With PBE, we obtain for MgZnSn2O6 (R3) (on the lattice of CdZnSn2O6) an average electron effective mass of 0.21 m_0. With PBE, we obtain for calcium carbonate (Ama2) (+2% biaxial strain in the (001) plane, other dimensions held) an average electron effective mass of 0.95 m_0. Calculations on ordered Zr0.5Ti0.5O2 (Pmmm) with r2SCAN (remark: doubtful) yield an average electron effective mass of 0.96 m_0. With r2SCAN, we obtain for scandium orthoaluminate (R3c) (remark: doubtful) an average electron effective mass of 2.88 m_0. Calculations on ordered Sc0.75In0.25N (P-43m) (-0.5% biaxial strain in the (111) plane) with mBJ yield an average electron effective mass of 0.38 m_0. Calculations on carborundum (P3m1) (+3% uniaxial strain along [0001]) with GFN1-xTB (tight binding) yield an average electron effective mass of 0.61 m_0. In the lab, unstrained SiC (phase not stated) shows an electron mass of 0.6 m_e. Calculations on baria (P4/nmm) (on the lattice of PbO) with PBE+D3(BJ) yield an average electron effective mass of 0.44 m_0. In the lab, unstrained BaO (phase not stated) shows an electron mass of 0.59 m_e (600 K, Hall mobility). With PBE+D3(BJ), we obtain for Mg2CaHgO4 (R3m) an average electron effective mass of 0.36 m_0. With PBE, we obtain for Ba3ZrTi2O9 (Cmmm) (+1.6% uniaxial strain along [100], other dimensions held) (remark: doubtful: the result may have an error that comes from the set-up or the analysis) an average electron effective mass of 0.69 m_0. With PBE+D3(BJ), we obtain for O2PbZn (P4/nmm) (+1% biaxial strain in the (001) plane) an average electron effective mass of 0.22 m_0. Calculations on lithium metaarsenite (P3m1) with r2SCAN+D3(BJ) yield an average electron effective mass of 1.14 m_0. Calculations on BaCaO6Sn2 (P4/mmm) with r2SCAN yield an average electron effective mass of 0.22 m_0. Calculations on PbS (Cmcm) with r2SCAN+rVV10 (remark: doubtful) yield an average electron effective mass of 0.23 m_0. In the lab, PbS (Fm-3m) shows an electron mass of 0.16 m_e (300 K, n-type, 1-17e17 cm-3, apparent Faraday mass assuming spherical energy surfaces, Faraday rotation). With PBEsol, we obtain for Mg5CdO6 (Cm) (on the lattice of Mg5ZnO6) an average electron effective mass of 0.34 m_0. Calculations on CO4Si (F-43m) with PBEsol yield an average electron effective mass of 0.64 m_0. With rev-vdW-DF2, we obtain for SnGeS2 (Pmn21) (remark: doubtful: the k-points may have missed a band edge, or a crossing of bands) an average electron effective mass of 0.25 m_0. Calculations on germanium(IV) oxide (I-4m2) with PBE yield an average electron effective mass of 0.54 m_0. With PBEsol, we obtain for BMgNaO3 (C2/c) an average electron effective mass of 0.46 m_0. Calculations on cubic perovskite lead metastannate (Pm-3m) with PBEsol yield an average electron effective mass of 0.24 m_0. With PBEsol, we obtain for tetragonal chalcocite (dicopper sulfide) an average electron effective mass of 0.29 m_0. Calculations on BO4V (I-4) (at 2 GPa) with MS2 (remark: doubtful) yield an average electron effective mass of 4.16 m_0. Calculations on willemite-II trisilicon tetranitride (+1% biaxial strain in the (001) plane) with r2SCAN+rVV10 yield an average electron effective mass of 0.56 m_0. In experiments on Si3N4 (amorphous), the electron mass is 0.5 m_e (film, approximate value). Calculations on ordered Hf0.8Zr0.2Se2 (P-3m1) (+2.4% biaxial strain in the (0001) plane) with optB88-vdW yield an average electron effective mass of 0.56 m_0. Calculations on chalcopyrite ZnSnP2 (I-42d) (+1.6% biaxial strain in the (100) plane) with PBEsol yield an average electron effective mass of 0.06 m_0.